DFT results

At the SevenNet-l3i5 (machine-learned potential) level, the barium strontium manganese oxide Ba3SrMn4O12 [P-3m1] (remark: not the ground state; doubtful: the cell and its end members may not have kept one structure) shows an enthalpy of mixing ΔH_mix from the P63/mmc end members SrMnO3 and BaMnO3 of 10.58 meV atom⁻¹.